Bi3Pd12Pt (space group P4/mmm), neutral point defect V_{Pd} (site 3 of 5), supercell of 32 atoms
functional: MS0
density of states within about 0.4 eV of the Fermi energy: 0.747 states/eV per atom

TiTa2C2 (space group C2/c), (110) surface, 4.4 Å film
functional: HSE06
density of states within about 0.2 eV of the Fermi energy: 0.286 states/eV per atom

Sb2Te3, S substituting for Te (3-fold site) in a sheet, 1 in 36
functional: HISS
remark: doubtful
electron affinity χ: 4.3 eV

Sr4HgPb2 (space group R-3m), (10-11) surface, 9.6 Å film
functional: HSE12
theoretical band gap: 0.0 eV